Calculations on an additional Cl atom in a-Ta4N (in one cell, at the highest saddle of the easiest endless path, with nearby atoms Ta 2.30, Ta 2.30, Ta 2.41, Ta 2.51, Ta 2.79, Ta 2.80 Å away, without zero-point energy) with RPBE on rescaled r2SCAN geometries (remark: not checked against measurements; a most stable site has a host atom moved to another place, and a lower one may have been missed; for H in metallic glasses such barriers are mostly above the measured ones; a learned potential made the glass) yield an activation energy for diffusion of 3.42 eV.

With RPBE on rescaled r2SCAN geometries, we obtain for a suspended (10-10)-oriented film, 1.2 nm in thickness, of Al3Ir (space group P63/mmc, No. 194) (10 atomic layers, both faces Al-terminated, 300 K, current along [0001]) (remark: not checked against measurements; partly reconstructed from the ideal cut) a ballistic conductance per unit width of 2.68 G₀/nm, a G_ballistic/A of 0.171 ×10¹⁵ S/m², a ballistic conductance per unit area normalised by its bulk value of 0.454 and an electrical conductivity normalized to the bulk value for the same constant relaxation time of 0.230.

With HSE, we obtain for an O vacancy near the interface of nitrided SiO2 on 4H-SiC(11-20) (0.6 Å into the amorphous SiO2 from interface 1, at a site bonded to 2 Si) (remark: one site in one model; a metastable level; this method missed its lab check) a (+2/+1) charge transition level above the VBM of 4H-SiC of 0.33 eV, a +2/+1 ionization level below the CBM of 4H-SiC of 2.80 eV, a thermodynamic charge-state transition energy (+2/+1) measured from the valence band top of amorphous SiO2 of 2.87 eV, an E_CBM(a-SiO2) − ε(+2/+1) of 4.60 eV, a (+1/0) charge transition level above the VBM of 4H-SiC of 0.15 eV and a +1/0 ionization level below the CBM of 4H-SiC of 2.98 eV.

Calculations on an O atom (bonded to 2 In and 2 Ga at 1.90 to 2.28 Å) in In-Ga-O in the amorphous phase (In:Ga at. ratio 1:2) (defect-free, quenched sample 6) with r²SCAN (remark: such values missed their lab check; a learned potential made the glass; the sign means little, as η is near 1) yield a NQCC C_Q for ¹⁷O of -1.79 MHz and an asymmetry parameter η of the electric field gradient tensor of 0.95.

With PBEsol on HSE06 geometries, we obtain for Lu on Hf's site next to Ti on Hf's site in monoclinic HfO2 (space group P21/c) (charge +2, spin 3/2, about C1 symmetry, nucleus: Hf with 7 O at 2.03 to 2.29 Å, 2.29 Å from the atom with the most spin) an integrated spin magnetization in the atom's Voronoi volume of -0.016 electrons.

Calculations on Si-on-Hf substitutional defect near the amorphous HfO2/amorphous InGaZn4O7 heterointerface (1.2 Å into the amorphous HfO2 from interface 1, at a site bonded to 5 O, Fermi level at the VBM of amorphous InGaZn4O7, against Si and hcp Hf) with HSE (remark: one site in one model; includes a wider rearrangement of the stack; a hybrid's energy for a metal is a doubtful reference; not checked against measurements) yield an E_form(q = 0) of 1.70 eV.

Calculations on Sr- and Mo-codoped o-HfO2 (Pca2₁), Sr at 3.12% and Mo at 3.12% of the cation sublattice (stress-free, one quasi-random Hf30SrMoO64 cell, uniform polarization reversal with the polar and spacer layers swapping roles) with r²SCAN (remark: not checked against measurements) yield an E_reversed − E_initial (dopants fixed in place) of 1.8 meV per formula unit and a spontaneous polarization Ps (half the switched charge along c) of 50.3 μC cm⁻².

With LDA on r2SCAN+rVV10 geometries, we obtain for an unsupported (010) nanosheet comprising 7 cationic layers of orthorhombic Pca21-Hf0.5Zr0.5O2 (polar axis c, Hf and Zr in alternate planes, bare) (remark: not checked against measurements) a surface energy per unit area (mean of both faces) of 2.15 J/m^2, a relative energy with the bulk monoclinic (P21/c) phase set to zero of 552.0 meV per cation and a magnitude of the vacuum-level offset between the two faces of 0.17 eV.

Calculations on the ligand transfer F* + In(CH3)3 → CH3* + InF(CH3)2, which hands CH3 to a top Zr atom (originally bonded to 6 F) on β-ZrF4 (100) facet (1.54 nm² cell) with r2SCAN+rVV10 (remark: this method missed its lab check on barriers; a lower path may exist; a more strongly bound state lies off this path) yield an overall barrier height with desorption, max(Ej − Ei) for state j after state i of 2.21 eV.

With ωB97M-V/C-PCM//B3LYP-D4, we obtain for the aqueous oxidation of the Si-As bond of SiF3-AsH2 (a cluster model of arsenic-doped silicon) by peracetic acid (3 further explicit waters, etchant at 1 mol/L, multistep oxidation) (remark: this method missed its lab check) a Gibbs free energy barrier at 25 °C (largest rise from the reactants or any preceding minimum) of 74.3 kJ mol⁻¹ and a log10 of the Eyring rate constant per bond (s⁻¹) at 25 °C and 1 M etchant of -0.2.

Calculations on a F–Y defect pair (FO–YGe) in quartz-type GeO2 (charge -1, spin 1/2, about C1 symmetry, nucleus: O with 2 Ge at 1.74 to 1.77 Å, 3.41 Å from the atom with the most spin) with r2SCAN on HSE06 geometries (remark: this charge is never the stable one; in a test radical the isotropic part was over 25% off the all-electron value) yield an isotropic ¹⁷O hyperfine constant A_iso of -15.7 MHz and a ¹⁷O anisotropic HFCC A_aniso (A∥ = A_iso + 2A_aniso) of -0.97 MHz.

With G0W0@ωB97X-D3(BJ)//ωB97X-D3(BJ), we obtain for gaseous SnH2(C2H4) (name: (ethylene)dihydridotin) (remark: not checked against measurements) a vertical ionization energy from occupied level 8 (counted from the HOMO, degenerate levels as one) of 20.4 eV and a vertical ionization energy from occupied level 9 (counted from the HOMO, degenerate levels as one) of 25.4 eV.